DFT results

At the r2SCAN meta-GGA level, ScInS₃ (space group #109) shows an ion-clamped dielectric constant (r²SCAN) of 6.36. At the r2SCAN meta-GGA level, double perovskite calcium magnesium tungstate shows a formation energy per atom of -3.0 eV/atom. According to r2SCAN meta-GGA, SbB₃O₆(001) surface (space group #5) has a semilocal ionisation potential IP = E_vac − EV of 7.23 eV and an EA (semi-local DFT) of 2.67 eV. According to r2SCAN meta-GGA, PtGaO4 (space group Cmmm) has a compression modulus of 213 GPa. At the HSEsol level, titanium(IV) carbonate (space group #14) shows a calculated VBM–CBM gap of 3.5 eV. According to r2SCAN meta-GGA, ScCoNiSn (space group #216) has an atomic volume of 15 Å3/atom. According to r²SCAN+U, CuCd₂(PO₄)₂ (space group #14) has a formation energy per atom of -2.0 eV/atom. According to r²SCAN+rVV10, Hg₃Cd₈OsTe₁₂ (space group #1) has a theoretical density of 6.58 g/cm³, an E_hull (compound itself excluded from the hull) of 146 meV/atom and a cohesion energy of 2.39 eV/atom. At the DD-r²SCANH with spin-orbit coupling level, chalcopyrite cadmium germanium phosphide shows a calculated VBM–CBM gap of 1.7 eV. As measured, it has a band gap of 1.8 eV (0 K). At the r2SCAN meta-GGA level, Ce₂Ni₂In (space group #127) shows a formation energy per atom of -0.5 eV/atom. According to r²SCAN+rVV10, (NO2)8Ir(AsF6)7F6 (space group P-1) has a G of 12 GPa and an elastic modulus of 31 GPa. At the r²SCANh level, Cu16Zn8Sn7SiS32 (space group Cm) shows a magnetic moment of 0.0 μB/atom.